Computed values

Within TM, orthorhombic HfZr₅Sn₂Ge (Amm2, no. 38) (remark: doubtful: the cell isn't fully relaxed) is found to have a volume per atom of 21.5 Å3/atom.
Within PET-OMat-S (machine-learned potential), AuAg2In2 (Fmm2) is found to have a volume per atom of 20.7 Å3/atom.